[ωB97M-V/SMD//B3LYP-D4 with no outer waters and a literature proton hydration energy] dissociation of aqueous [Ti(OH)₃(H₂O)₃] into [Ti(OH)₄(H₂O)]⁻, H⁺ and H₂O (remark: this method missed its lab check; the method's mean absolute error on like measurements is 4.1 log units): pKa (25 °C) = 9.0, ΔG° of reaction at 25 °C = 51.3 kJ mol⁻¹
[DLPNO-CCSD(T)/CBS//B3LYP-D4 plus ωB97M-V/SMD solvation with no outer waters and a literature proton hydration energy] C₂H₆NO₂⁺ = C₂H₅NO₂ + H⁺ in aqueous solution, ligand, in any protonation state: acetohydroxamate (remark: the same calculation in ωB97M-V/SMD missed its lab check; the method's mean absolute error on like measurements is 3.2 log units): pKa (25 °C) = -5.1